Calculated properties

We ran DFT-r2SCAN on a Ga atom (bonded to 5 O; 3.16 Å from the defect) at an O vacancy (charge +2; the missing O was bonded to 1 In and 2 Ga; nearest metals Ga at 1.7 Å, Ga at 1.8 Å, In at 2.1 Å, Ga at 3.0 Å and Ga at 3.2 Å) in a-In-Ga-O (cation ratio In:Ga = 1:1) (remark: not checked against measurements; a learned potential made the glass; without the cell's charged background, about 0.2 eV higher per unit of positive charge; with the core hole its sign may differ) and found that its initial-state Ga 1s binding-energy shift (relative to its element's mean in the defect-free film) is 0.05 eV and its initial-state Ga 1s binding-energy shift (relative to the same atom without the defect) is -0.18 eV.
When a Ga atom (with a share of the trapped electrons; neighbours O at 1.90, 1.95 and 1.95 Å; nearest metal In at 2.92 Å; 1.5 Å from the defect) at an O vacancy (charge 0; the missing O was bonded to 1 In, 1 Ga and 2 Zn; nearest metals Ga at 1.5 Å, In at 1.9 Å, Zn at 2.2 Å, Zn at 2.5 Å and In at 3.5 Å) in melt-quenched amorphous InGaZnO4 (quench rate 270 K/ps) is calculated with DFT-r2SCAN (remark: not checked against measurements; a learned potential made the glass; with the core hole its sign may differ), the initial-state Ga 1s binding-energy shift (relative to its element's mean in the defect-free film) is 0.32 eV and the initial-state Ga 1s binding-energy shift (relative to the same atom without the defect) is 0.14 eV.